Task: estimate the GGA-PBEsol result for GaSiTi (Cmcm, No. 63) (at 6 GPa).
Answer: density of states within about 0.2 eV of the Fermi level 0.488 states/eV per atom

Q: What does HSE03 give for CHf2N2Ti (I4mm, No. 107)?
A: The density of states within about 0.2 eV of the Fermi level is 0.268 states/eV per atom.

Task: estimate the G0W0+BSE result for cubic BaF2 (Fm-3m) (+0.8% biaxial strain in the (110) plane).
Answer: binding energy of the lowest direct exciton 1.261 eV, energy of the lowest bright exciton 8.612 eV and refractive index at 589 nm with excitons 1.574
In experiments on unstrained BaF2 (Fm-3m), the refractive index is 1.49 (at 325 nm).

Task: estimate the PET-OMat-S (machine-learned potential) result for HfMnRhRu (F-43m, No. 216) (remark: without LO-TO splitting).
Answer: highest zone-center phonon 190 cm⁻¹